orthorhombic Ga1 Mg2 Pt2 (Immm, #71); PET-MAD-S 1.6 (machine-learned potential); atomic volume: 17.4 Å^3/atom
RuNiAl (P3m1); DFT (LDA); atomic volume: 12.6 Å^3/atom